First-principles data

At the ωB97M-V/SMD//B3LYP-D4 with no outer waters level, [MoO2F4]³⁻ in aqueous solution (distorted octahedral geometry, doublet spin state) shows a lowest Wiberg bond order from Mo to F of 0.31, a highest Wiberg bond order from Mo to F of 0.42 and a Wiberg bond order from Mo to oxo of 1.46.
According to ωB97M-V/SMD//B3LYP-D4 with no outer waters, [MoOF3(OH)2]2− in water (doublet state, octahedral geometry) has a lowest Wiberg bond order from Mo to F of 0.37, a highest Wiberg bond order from Mo to F of 0.45, a Wiberg bond order from Mo to oxo of 1.75, a lowest Wiberg bond order from Mo to hydroxide of 0.64 and a highest Wiberg bond order from Mo to hydroxide of 0.65.